{"formula": "LaY2NC2", "sg": "P-3m1", "case": "+1% biaxial strain in the (0001) plane", "xc": "GGA-PBEsol", "electronic density of states near the Fermi level (within about 0.2 eV) [states/eV per atom]": 1.108, "elastic strain energy [meV atom⁻¹]": 2.451, "average in-plane stress (tensile positive) [GPa]": 2.275}
{"formula": "Ga3BP3Sb", "sg": "Amm2", "xc": "GGA-PBEsol", "electronic density of states near the Fermi level (within about 0.2 eV) [states/eV per atom]": 0.101, "arithmetic mean of the Voigt and Reuss shear moduli [GPa]": 39.04, "Hill-averaged Young's modulus [GPa]": 100.1, "VRH Poisson's ratio": 0.282, "empirically estimated Vickers hardness [GPa]": 5.895, "longitudinal sound speed in the polycrystalline material [km/s]": 5.290}
{"formula": "ZrTiNSe", "sg": "P-6m2", "xc": "LDA (VWN)", "electronic density of states near the Fermi level (within about 0.2 eV) [states/eV per atom]": 0.427}
{"formula": "W4Cu", "sg": "I4/mmm", "xc": "r²SCAN", "electronic density of states near the Fermi level (within about 0.2 eV) [states/eV per atom]": 0.810, "ħω_p (directional average) [eV]": 3.652, "ħω_p,ab [eV]": 3.544, "c-axis Drude plasma frequency [eV]": 3.858, "mean ρ0 × λ over crystal directions [10⁻¹⁶ Ω m²]": 12.71, "in-plane ρ0 × λ (⊥ c) [10⁻¹⁶ Ω m²]": 11.81}
{"formula": "TiNbMoZn", "sg": "P4mm", "case": "-3% uniaxial strain along [001], other dimensions held", "xc": "HSE06", "electronic density of states near the Fermi level (within about 0.2 eV) [states/eV per atom]": 0.608, "Fermi velocity averaged over the Fermi surface [10⁵ m/s]": 3.683, "elastic strain energy [meV atom⁻¹]": 10.20, "tension-positive uniaxial stress [GPa]": -7.372}
{"formula": "Hf3NbCN3", "sg": "Pmm2", "xc": "optB88-vdW", "remark": "doubtful: the k-mesh, or the interpolation on it, may be too coarse", "electronic density of states near the Fermi level (within about 0.2 eV) [states/eV per atom]": 0.300}
{"formula": "Hf3Sn", "sg": "Pm-3m", "xc": "r2SCAN-L", "remark": "doubtful", "electronic density of states near the Fermi level (within about 0.2 eV) [states/eV per atom]": 0.835}
{"formula": "ScZrNi2", "sg": "Fm-3m", "case": "on the lattice of ScZrRu2", "xc": "GGA-PBEsol", "electronic density of states near the Fermi level (within about 0.2 eV) [states/eV per atom]": 0.911, "Fermi velocity averaged over the Fermi surface [10⁵ m/s]": 3.782, "highest spin magnetic moment among all atomic sites [Bohr magnetons]": 0.000, "ħω_p (directional average) [eV]": 5.038, "mean ρ0 × λ over crystal directions [10⁻¹⁶ Ω m²]": 8.509}